With HISS, we obtain for IrGe (No. 198) (remark: without LO-TO splitting) a highest-frequency Γ mode without LO–TO splitting of 234 cm-1.